| formula | space group | functional | bulk modulus B [GPa] |
|---|---|---|---|
| TaNiGe | Pnma | r2SCAN | 218 |